First-principles data

According to HSE06@PBE, gamma-Ge3N4 [Fd-3m] has a calculated energy band gap of 3.10 eV.
At the HSE06@PBE level, InGa7N8 [Cmm2, orthorhombic] shows a calculated energy band gap of 2.04 eV.
At the GGA-PBE level, WMo2AlN4 [Cm, monoclinic] shows a calculated energy band gap of 0.00 eV.
At the rSCAN level, PtNi3Ti2Si2 [Pm] (+2.4% uniaxial strain along [001]) shows a calculated energy band gap of 0.00 eV.